formula & functional & Hf-L bond length in the reactant (L = leaving ligand, bound through C) [Å] & total Wiberg-Mayer bond order to the leaving ligand & inverse compliance constant of the breaking bond [N/m] & q$_{Bader}$(leaving ligand) in the reactant [e] & electronic bond dissociation energy without fragment relaxation [kJ mol⁻¹] \\
\hline
gas-phase reaction Hf(iBu)4 → Hf(iBu)3 + iBu & PBE0-D3(BJ) & 2.210 & 0.85 & 181 & -0.56 & 378 \\
gas-phase reaction Hf(vinyl)Cl3 → HfCl3 + vinyl & PBE0-D3(BJ) & 2.157 & 0.90 & 232 & -0.50 & 399 \\
gas-phase reaction HfEt4 → HfEt3 + Et & PBE0-D3(BJ) & 2.208 & 0.85 & 187 & -0.56 & 362 \\
the gas-phase reaction Hf(iPr)(NMe2)3 → Hf(NMe2)3 + iPr & PBE0-D3(BJ) & 2.251 & 0.74 & 170 & -0.59 & 332 \\
gas-phase reaction Hf(tBu)(OMe)3 → Hf(OMe)3 + tBu & PBE0-D3(BJ) & 2.235 & 0.75 & 180 & -0.54 & 308 \\
the gas-phase reaction Hf(OMe)4(CO) → Hf(OMe)4 + CO & PBE0-D3(BJ) & 2.897 & 0.15 & 4 & 0.00 & 18 \\
gas-phase reaction Hf(CH2Ph)(NMe2)3 → Hf(NMe2)3 + CH2Ph & PBE0-D3(BJ) & 2.268 & 0.68 & 160 & -0.62 & 350 \\
gas-phase reaction HfMe3 → HfMe2 + Me & PBE0-D3(BJ) & 2.186 & 0.90 & 192 & -0.59 & 361 \\